{"compound": "surface reaction MoOCl_ads → MoO_ads + Cl_ads on tetragonal MoSi2(110) terminated by both Mo and Si atoms", "method": "rev-vdW-DF2", "Mo-Cl bond length in the transition state (breaking bond) [Å]": 4.53, "modulus of the imaginary harmonic frequency of the transition structure on a rigid slab [cm^-1]": 62, "net QTAIM charge on the adsorbate in the transition state [e]": -1.17, "change in forward activation energy on including zero-point energy [eV]": -0.02}